Calculated properties

PET-OMat-S (machine-learned potential) run on TaNb2Co6Cu3 (Immm, #71) finished: shear modulus (Hill average) = 54.91 GPa, Young's modulus (Hill average) = 151.2 GPa, highest zone-centre vibration of the computed cell = 255.2 cm⁻¹, energy of mixing from NbCo2Cu and TaCo2Cu in the Fm-3m structure = -0.232 meV/atom, Poisson's ratio (Hill average) = 0.377, longitudinal speed of sound in a polycrystal = 5.254 km/s
LDA+SOC run on CoMo3 (Immm, #71), +1% [001] uniaxial strain finished: density of states within about 0.2 eV of the Fermi level = 1.247 states/eV per atom, largest spin moment on one atom = 0.960 μB, largest orbital moment on one atom, in size = 0.057 μB
r²SCAN+SOC run on LaTi2SnC (P4/mmm, #123) finished: theoretical band gap = 0.00 eV
r²SCAN run on Sc3NiCu2 (Cmmm, #65), biaxially strained by +3% in the (001) plane finished: longest distance from Cu to its first shell of neighbours = 2.847 Å, strain normal to the (001) plane = -2.826 %
LDA run on AlBP2 (R3m, #160) finished: volume = 15.5 Å³/atom
PBEsol run on MgIrZn2 (I-4m2, #119) finished: density of states within about 0.2 eV of the Fermi level = 0.353 states/eV per atom, mean Fermi velocity = 6.506 10⁵ m/s, shear modulus (Hill average) = 45.91 GPa, Young's modulus (Hill average) = 123.9 GPa, elastic constant C11 = 164.6 GPa, elastic constant C12 = 146.9 GPa
HSE06 run on InAl2PAs2 (Imm2, #44), at 0.5 gigapascals finished: theoretical band gap = 2.20 eV
r²SCAN+rVV10 run on NbTiMo4 (Cmmm, #65) finished: density of states within about 0.2 eV of the Fermi level = 0.558 states/eV per atom
r²SCAN-L run on B4N3P (P3m1, #156) finished: density of states within about 0.2 eV of the Fermi level = 0.032 states/eV per atom
PBEsol run on Sr2AgAuO4 (C2/m, #12), ε_biax = +1% in the (100) plane, all other strains zero finished: theoretical band gap = 0.73 eV
r²SCAN run on RbKS (F-43m) finished: electron effective mass = 0.37 m_e
r²SCAN+SOC run on TaNbCu2Si4 (P4mm, #99) finished: volume = 13.9 Å³/atom